Calculated properties

Q: What does PBEsol give for KZnInH₆ [P6̄m2, #187]?
A: The average volume per atom is 14.9 Å3/atom.

Task: estimate the EAM (force field) result for WMo [R3, #146] (+1% uniaxial strain along [1-100]).
Answer: total energy per atom referenced to zero strain 1.551 meV/atom and uniaxial tensile stress (negative in compression) 3.013 GPa